Calculated properties

[DFT (LDA)] rhombohedral CdSc2SnO6 in R3, no. 146: volume = 12.0 Å³ per atom
[DFT (LDA)] Co2PtNi in Pmmm: net spin moment = 1.09 μB per atom
[MACE-MPA-0 (machine-learned potential)] trigonal AlSnSb in P-3m1, no. 164: Voigt–Reuss–Hill shear modulus = 11.69 GPa, aggregate Young's modulus Y (VRH) = 32.22 GPa, elastic stiffness coefficient c11 = 68.29 GPa, elastic stiffness coefficient c12 = 38.21 GPa, elastic stiffness coefficient c13 = 31.12 GPa, elastic stiffness coefficient c33 = 59.97 GPa
[DFT (LDA)] monoclinic HfPd2CoSi4 in Pm, no. 6 (remark: doubtful: it includes the strain energy of another functional's geometry): E_form = -0.56 eV atom⁻¹
[MACE-MPA-0 (machine-learned potential)] monoclinic Ta2Si3 in C2/m, no. 12: volume = 15.0 Å³ per atom
[PET-OMat-S (machine-learned potential)] orthorhombic Fe2CoNiB4 in Amm2, no. 38: volume = 7.9 Å³ per atom
[DFT-HSE06] tetragonal Ru3Pt2NiAl2 in P4/mmm, no. 123, under +1.8% shear between [001] and [110]: theoretical bandgap = 0.00 eV
[SevenNet-l3i5 (machine-learned potential)] hexagonal W2Ir3Ni3 in P-6m2, no. 187: elastic stiffness coefficient c44 = 77.84 GPa, polycrystalline Poisson's ratio ν (Hill average) = 0.352, isotropic aggregate VP = 5.116 km/s, transverse wave speed cT in a polycrystalline solid = 2.444 km/s, elastic Debye temperature θD = 343.1 K